Calculated properties

glassy InGaZnO4, O atom (neighbours Ga at 1.96 Å (which has 5 O), Zn at 1.97 Å (4 O), In at 2.11 Å (6 O), In at 2.23 Å (6 O)), defect-free, quenched sample 2, 1 eV broadening, energy scale calibrated to ZnO's measured peak | r2SCAN with a full core hole (remark: such values missed their lab check; a learned potential made the glass) | E_onset (O K-edge, σ = 0.25 Mb): 532.35 eV | O K-edge XAS centroid (528–548 eV): 538.60 eV | E_peak (O K-edge XAS, peak 1 of 2): 534.5 eV | O K-edge photoabsorption peak location (no. 2 of 2): 538.8 eV
non-crystalline In-Ga oxide of metal composition In:Ga = 3:1, O atom (neighbours Ga at 1.82 Å (which has 4 O), In at 2.14 Å (5 O), In at 2.19 Å (5 O)), defect-free, quenched sample 3, 1 eV broadening, energy scale calibrated to ZnO's measured peak | r2SCAN with a full core hole (remark: such values missed their lab check; a learned potential made the glass) | E_onset (O K-edge, σ = 0.25 Mb): 531.69 eV | O K-edge XAS centroid (528–548 eV): 538.56 eV | E_peak (O K-edge XAS, peak 1 of 4): 533.9 eV | O K-edge photoabsorption peak location (no. 2 of 4): 538.1 eV | energy of the 3rd of 4 peaks in the O K-edge XAS spectrum: 541.0 eV | energy of the 4th of 4 peaks in the oxygen K-edge X-ray absorption spectrum: 545.0 eV
amorphous oxide with a metal composition of In:Ga:Zn = 1:1:2, O atom (neighbours Zn at 1.97 Å (which has 4 O), Zn at 2.00 Å (4 O), Zn at 2.01 Å (4 O), Zn at 2.03 Å (4 O)), defect-free, quenched sample 3, 1 eV broadening, energy scale calibrated to ZnO's measured peak | r2SCAN with a full core hole (remark: such values missed their lab check; a learned potential made the glass) | E_onset (O K-edge, σ = 0.25 Mb): 532.45 eV | O K-edge XAS centroid (528–548 eV): 538.31 eV | E_peak (O K-edge XAS, peak 1 of 2): 535.6 eV | O K-edge photoabsorption peak location (no. 2 of 2): 540.2 eV
glassy In2O3, O atom (of those within 4 Å) whose 1s level changes most at an O vacancy (charge +2) | r2SCAN with half a core hole (remark: such values missed their lab check; a learned potential made the glass; some sites aren't minima in HSE06; some sites include a lasting rearrangement of the glass) | mean O K-edge absorption onset over 16 sites (cross-section threshold 0.25 Mb, 1 eV broadening, calibrated to the measured ZnO peak): 531.06 eV | oxygen K-edge X-ray absorption threshold, lowest of 16 sites, taken where the cross section reaches 0.25 Mb with 1 eV broadening and calibration against the measured peak of ZnO: 530.34 eV | onset energy E_onset of the O K absorption edge at 0.25 Mb (largest of 16 site values, 1 eV broadening, calibrated against the measured ZnO peak): 531.99 eV | spread (1 s.d.) of the X-ray absorption onset at the oxygen K edge among 16 sites: 0.42 eV | mean O K-edge NEXAFS onset of the 9 sites having 3 In as bonded neighbours (threshold of 0.25 Mb, spectra broadened by 1 eV and calibrated to the experimental peak of ZnO): 530.93 eV | mean O K-edge NEXAFS onset of the 7 sites having 4 In as bonded neighbours (threshold of 0.25 Mb, spectra broadened by 1 eV and calibrated to the experimental peak of ZnO): 531.23 eV
amorphous In-Ga oxide (In:Ga = 1:1), O atom (neighbours In at 2.09 Å (which has 6 O), In at 2.10 Å (6 O), In at 2.13 Å (5 O)), defect-free, quenched sample 3, 1 eV broadening, energy scale calibrated to ZnO's measured peak | r2SCAN with half a core hole (remark: such values missed their lab check; a learned potential made the glass) | E_onset (O K-edge, σ = 0.25 Mb): 531.28 eV | O K-edge XAS centroid (528–548 eV): 538.42 eV | E_peak (O K-edge XAS, peak 1 of 2): 533.1 eV | O K-edge photoabsorption peak location (no. 2 of 2): 536.3 eV
non-crystalline In-Zn oxide of metal composition In:Zn = 1:1, O atom (neighbours Zn at 2.00 Å (which has 4 O), Zn at 2.02 Å (4 O), Zn at 2.09 Å (4 O), In at 2.20 Å (6 O); 3.44 Å from the defect) at an O vacancy (charge 0; the missing O was bonded to 1 In and 3 Zn; nearest metals In at 1.7 Å, Zn at 1.7 Å, Zn at 1.7 Å, Zn at 2.6 Å and Zn at 3.3 Å), 1 eV broadening, energy scale calibrated to ZnO's measured peak | r2SCAN with a full core hole (remark: such values missed their lab check; a learned potential made the glass) | E_onset (O K-edge, σ = 0.25 Mb): 531.60 eV | O K-edge XAS centroid (528–548 eV): 538.25 eV | E_peak (O K-edge XAS, peak 1 of 3): 533.1 eV | O K-edge photoabsorption peak location (no. 2 of 3): 535.2 eV | energy of the 3rd of 3 peaks in the O K-edge XAS spectrum: 538.1 eV